formula, space group, case, functional, remark, highest-frequency Γ mode without LO–TO splitting [cm⁻¹]
HfVTi2N4, Pmm2, -, PBEsol, without LO-TO splitting, 732
ZrSSe, P21/m, -, r²SCAN+rVV10, without LO-TO splitting, 316
LaCuAl6, P4/mmm, -, PBEsol, without LO-TO splitting, 433
WRuCu2, I-4m2, -, HSE12s, without LO-TO splitting, 245
Zn4SSe2Te, I-42m, -3% [001] uniaxial strain, r²SCAN, without LO-TO splitting, 296
Sc3AgAl2, P4/mmm, in the unit cell of Sc3CuAl2, PBEsol, without LO-TO splitting, 314
InAl2PAs2, Cm, -, PBEsol, without LO-TO splitting, 412
InScO2, R-3m, -, r²SCAN, without LO-TO splitting, 607
Mg3RhGa2, Immm, "under uniaxial strain of +2% in the [100] direction, other dimensions fixed", r²SCAN, without LO-TO splitting, 287
strontium orthosilicate, I4/mmm, -, PBEsol+D3, without LO-TO splitting, 646
WPtRh, P4/nmm, in the unit cell of WPtCu, r²SCAN, without LO-TO splitting, 270
LiVCoAl, F-43m, -1.2% biaxial strain in the (001) plane, PBEsol, without LO-TO splitting, 540
1T-SnSe2, P-3m1, +2.25% shear strain between [11-20] and [0001], optB88-vdW, without LO-TO splitting, 226
MgZn4Se3Te2, R3m, -, PET-MAD-S 1.6 (machine-learned potential), without LO-TO splitting, 301
Hg2Zn4S3Se3, P3m1, "under uniaxial strain of +2% in the [0001] direction, other dimensions fixed", PET-OMAD-S (machine-learned potential), without LO-TO splitting, 314
HgAs2, Fmmm, -, PET-OMat-S (machine-learned potential), without LO-TO splitting, 243